DFT results

* Ta3CoB5 [No. 189]: the RPA on formation and cohesion (on r2SCAN's orbitals) RPA atomization energy per atom 6.88 eV atom⁻¹
* D023 zirconium trialuminide [No. 139]: the RPA on formation and cohesion (on r2SCAN's orbitals) RPA atomization energy per atom 4.42 eV atom⁻¹